Simulation summary

Q: What does ωB97M-V/SMD//B3LYP-D4 with no outer waters give for aqueous-phase [Sn(C6H4O2)(OH)3(H2O)]− (octahedral, singlet, ligand bound by 2 phenolic O; ligand, in any protonation state: catecholate)?
A: The E_HOMO is -7.582 eV, the LUMO eigenvalue (state may have diffuse character) is 0.466 eV, the solvation energy ΔE_solv in implicit solvent is -297.0 kJ mol⁻¹ and the μ about the COM is 6.99 D.

Task: estimate the r2SCAN result for Mo diffusing interstitially in NbB2 [P6/mmm, No. 191] (remark: not checked against measurements; the ideal crystal is unstable in this method).
Answer: migration energy in the (001) plane 2.26 eV, activation energy for migration in three dimensions 2.45 eV, solution energy at the highest saddle point, relative to bulk Mo 11.91 eV, relative energy of the true interstitial configuration, referenced to the most stable configuration with the atom on a host site 1.72 eV and interstitial migration energy Em along a path that never takes a substitutional site 0.54 eV